Simulation summary

Compound, Symmetry, Theory, Remark, "κL,max/κL,min at 600 K from the r²SCAN+U phonon BTE", Smallest principal value of the lattice thermal conductivity tensor at 600 K from the Boltzmann transport equation with r²SCAN+U [W/(m·K)], "κl,avg at T = 600 K from r²SCAN+U [W/(m·K)]"
MgAlCrO4 spinel, Imma, Boltzmann equation in r²SCAN+U, without scattering by spins, 1.11, 16.27, 17.46
Mg3NiO4, Pm-3m, Boltzmann equation in r²SCAN+U, without scattering by spins, 1.00, 16.96, 16.96